Computed values

crystal & space group & system & theory & remark & result \\
\hline
BaMg4Si3 & P4/mmm & r2SCAN lattice parameters and atomic positions & r²SCAN + SOC & - & product ρλ of resistivity and mean free path (constant mean free path, along a) 100 ×10⁻¹⁶ Ω m²; product ρλ of resistivity and mean free path (constant mean free path, along c) 167 ×10⁻¹⁶ Ω m²; product ρλ of resistivity and mean free path (constant mean free path, from the conductivity's mean over directions) 116 ×10⁻¹⁶ Ω m² \\
gas-phase dissociation GaMe2Et⁻ → GaMe2⁻ + C2H5 & - & - & ωB97M-V//ωB97X-D3(BJ) & not checked against measurements; the ion is at best metastable & dissociation energy at 0 K 1.85 eV \\
CaMgSi2O6 with an amorphous structure & - & reaction Ca-O + H2O → Ca-OH + H-O of one molecule with one Ca-O bond, typical-bond average, N = 3 & rev-vdW-DF2 on r²SCAN+rVV10 geometries & the same calculation in r2SCAN+rVV10 missed its lab check on reaction energies; a learned potential made the glass; the search is unsure in glasses with a metal; many such bonds gave no path; at some sites the attacked bond doesn't fully break & reaction energy (from the free gas and the empty glass, negative if favourable) 0.61 eV \\
amorphous Ga-Zn oxide (Ga:Zn = 1:1) & - & O atom (neighbours Ga at 1.90 Å (which has 4 O), Zn at 1.99 Å (4 O), Zn at 2.00 Å (4 O), Zn at 2.04 Å (3 O); 3.24 Å from the defect) at an O vacancy holding one H (charge 0; as H on metal; the missing O was bonded to 1 Ga and 2 Zn; nearest metals Ga at 1.6 Å, Zn at 1.7 Å, Zn at 2.3 Å, Ga at 3.2 Å and Ga at 3.4 Å) & HSE06 on r²SCAN geometries & not checked against measurements; a learned potential made the glass; this form is never the stable one in HSE06 & isotropic ¹⁷O hyperfine coupling -27.3 MHz; principal ¹⁷O hyperfine value (smallest in size) -19.8 MHz; principal ¹⁷O hyperfine value (middle in size) -19.9 MHz; principal ¹⁷O hyperfine value (largest in size) -42.2 MHz \\